Computed values

1. ordered Hf5Mo0.5W0.5Cu2 in Cmmm: BEEF-vdW (remark: doubtful: it includes the strain energy of another functional's geometry) energy of mixing from Hf5MoCu2 and Hf5WCu2 in the I4/mmm structure 4.336 meV/atom